Simulation summary

crystal & system & functional & remark & result \\
\hline
3C-silicon carbide & Er$_{Si}$, q = -1 & PBEsol (partly with r2SCAN force constants) + T-matrix & not checked against measurements; the defect's scattering is probably a little low; a charged defect's resonance can depend on the cell's size; from a small supercell, whose images affect the defect strongly & lowest frequency of resonant phonon scattering, identified from phase shifts, sharp or broad 3.2 THz \\
amorphous 3:1:1 indium-gallium-zinc oxide & O atom (neighbours Zn at 1.94 Å (which has 3 O), Zn at 2.10 Å (4 O), In at 2.11 Å (5 O), In at 2.12 Å (5 O); 3.13 Å from the defect) at an O vacancy holding one H (charge +1; as H on metal; the missing O was bonded to 3 In and 1 Zn; nearest metals In at 2.1 Å, In at 2.2 Å, Zn at 2.6 Å, In at 2.7 Å and Zn at 2.9 Å) & r2SCAN ΔSCF & not checked against measurements; a learned potential made the glass; without the cell's charged background, about 0.2 eV higher per unit of positive charge & O 1s chemical shift in binding energy, referenced to the average of all O sites in the defect-free film 0.49 eV \\
pristine AlN (10$\bar{1}$0) facet & Si atom (bonded to 3 Cl and Si; one of 2 alike) of intact adsorbed Si2Cl6, θ = 1.08 nm⁻² & r2SCAN ΔSCF on r2SCAN+rVV10 geometries & not checked against measurements; at best metastable, as a reacted form is lower; less sure, as electrons probably drifted into a level that the hole pulls down & Si 2p3/2 binding energy shift relative to Si bonded to 3 Cl and Si in gas-phase Si$_{2}$Cl$_{6}$ -0.41 eV; ΔBE_final-state(Si 2p3/2) vs. Si bonded to 3 Cl and Si in Si$_{2}$Cl$_{6}$(g) -1.38 eV \\
B-tantalum pentoxide & Pd$_{Ta}$ & DFT-HSE06 & - & shortest Pd–O bond length, q = -3 2.08 Å; Pd off-site displacement, q = -3 0.10 Å; shortest Pd–O bond length, q = -4 2.13 Å; Pd off-site displacement, q = -4 0.21 Å; shortest Pd–O bond length, q = -5 2.05 Å; Pd off-site displacement, q = -5 1.12 Å \\